F16SiSn6 in C2/c was studied in DFT (r2SCAN), where its electronic contribution to the dielectric constant equals 3.12.
O4SbTa in Cc was studied in G0W0 from r²SCAN (with r²SCAN's spin-orbit coupling added), where its theoretical min. direct gap (G0W0, incl. SOC) equals 4.46 eV and its theoretical G₀W₀+SOC gap difference E_g(direct) − E_g(fundamental) equals 0.13 eV.
GeLi2Os in F-43m was studied in the learned potential PET-MAD, at its own relaxed structure and not DFT's, where its mean atomic volume of the MLFF-optimized structure equals 12.80 Å^3/atom, its formation energy ΔE_f with structures relaxed and evaluated by a machine-learned interatomic potential equals -0.062 eV/atom and its energy relative to competing phases from a machine-learning potential at its own optimized geometries equals 219 meV atom⁻¹.
Within DFT (r2SCAN), CuKSi2 in Ama2 is found to have an enthalpy of formation of -0.03 eV/atom.
Within r²SCAN+rVV10, Tl3TaSe2 in P-6m2 is found to have a net spin moment of 0.00 μB/atom.
Within DFT (PBE), NaSbTi in P4/nmm is found to have a net spin moment of 0.29 μB/atom.
Within a constant relaxation time in r²SCAN with spin-orbit coupling, BaLiP in P-6m2 is found to have a CRTA Seebeck coefficient α at an n-type carrier density of 10²⁰ cm⁻³ and 600 K of -171 μV/K and a CRTA Seebeck coefficient α at a p-type carrier density of 10²⁰ cm⁻³ and 600 K of 169 μV/K.
Within r²SCAN+rVV10, ClO4Ta in P2_1 is found to have an enthalpy of formation of -1.56 eV/atom.
AsRaS3 in P2_1/c was studied in r²SCAN+rVV10, where its density ρ equals 4.65 g/cm³, its ΔE vs. competing phases equals 1 meV atom⁻¹ and its cohesive energy of the solid equals 3.94 eV/atom.
B4W2Zr in Immm was studied in DFT (PBEsol), where its density ρ equals 11.78 g/cm³ and its electronic DOS g(E_F) equals 0.30 per eV per atom.
Ac2IIr2 in P6_3/mmc was studied in r²SCAN+rVV10, where its enthalpy of formation equals -1.07 eV/atom.
Within DFT (r2SCAN), Co2NiSi6 in P-3m1 is found to have a net spin moment of 0.00 μB/atom.
Within DFT (r2SCAN), KP2S6Sb in Pc is found to have a net spin moment of 0.00 μB/atom.
Ni2P3S in P2_1 was studied in DFT (r2SCAN), where its density ρ equals 4.89 g/cm³, its ΔE vs. competing phases equals 36 meV atom⁻¹, its cohesive energy of the solid equals 4.15 eV/atom and its electronic DOS g(E_F) equals 0.43 per eV per atom.
Within r²SCAN, for the best-conducting or the mean polarisation, CuY in Pm-3m is found to have a lowest plasmon excitation energy (polarization-averaged or polarized along the best-conducting direction) of 10.30 eV.
Within DFT (r2SCAN), KO6TeV in C2 is found to have an electronic contribution to the dielectric constant of 4.42, a minimum optical vibrational frequency of 12 cm^-1, a highest phonon frequency at Γ with the non-analytical term correction of 972 cm^-1, a largest principal refractive index of 2.19 and a largest principal Born effective charge of V of 9.31 e.
Within r²SCAN+rVV10, Y2NiPo6 in Amm2 is found to have a width of the photon-energy range with indefinite permittivity of 1.40 eV, a chroma in the L*a*b* color space of 5, a color coordinate L* of 78, a CIE a* of -1, a b* of 4 and a smallest principal value of ħω_p of 0.56 eV.
Ir2RbSb2 in I4/mmm was studied in isotropic Eliashberg theory in PBEsol, where its superconducting critical temperature T_c from the isotropic Eliashberg equations equals 0.2 K.
K3LuSi2O6(OH)2 in P-1 was studied in DFT (r2SCAN), where its net spin moment equals 0.00 μB/atom.
Within r²SCAN+U, CaCo2O4 in P21/m is found to have a mean atomic volume of 10.7 Å^3/atom.
Within DFT (PBEsol), GeLaRu in P4/nmm is found to have a resistivity of a square wire of width 8 nm at 300 K of 54.1 uOhm cm.
Na3W4O12 in Im-3 was studied in DFT (r2SCAN), where its net spin moment equals 0.00 μB/atom.
OSeZr in P2_13 was studied in hybrid DFT (HSE06), where its theoretical lowest direct bandgap equals 3.62 eV.
BaAuSn3 in P4/nmm was studied in DFT (r2SCAN), where its theoretical band-gap energy equals 0.00 eV.
Within DFT (r2SCAN), BiF5Rb2 in P4/mmm is found to have an enthalpy of formation of -2.67 eV/atom.
CsLiCl2 in P4/nmm was studied in DFT (r2SCAN), where its density ρ equals 3.07 g/cm³, its ΔE vs. competing phases equals 7 meV atom⁻¹ and its cohesive energy of the solid equals 3.38 eV/atom.
LaO6SbSn in R3 was studied in an optimally tuned hybrid with spin-orbit coupling, where its theoretical band-gap energy equals 3.85 eV.
Within the Bethe-Salpeter equation (on r²SCAN's bands), Ba2F6OTi in Cc (gap: G0W0) is found to have a Bethe-Salpeter binding energy E_b of the first singlet exciton of 2.884 eV, an energy offset ΔE of the lowest optically bright exciton from the lowest singlet state of 1002 meV, a splitting between the lowest singlet and the first non-dark singlet of 565 meV, a total oscillator strength f_tot of the first bright exciton of 0.39 per nm³, a polarization-maximized oscillator strength of the lowest bright excitonic transition of 1.2 per nm³ and a singlet–triplet exchange splitting of the lowest exciton of 296.9 meV.
Within DFT (r2SCAN), K2Li2Te4Zr in C2/m (remark: without LO-TO splitting) is found to have an ω_max(Γ) of 365 cm^-1.
Within DFT (r2SCAN), Ge3Ta5 in I4/mcm is found to have a mean atomic volume of 16.5 Å^3/atom.
Within DFT (r2SCAN), Li5O24Sr4Ta7 in R3 is found to have a density ρ of 6.98 g/cm³, a ΔE vs. competing phases of 58 meV atom⁻¹ and a cohesive energy of the solid of 6.53 eV/atom.
Within a fit to the RPA's screening (on r²SCAN's bands), KNa2BP2 in Pnnm is found to have an inverse screening length μ of 1.09 Å⁻¹.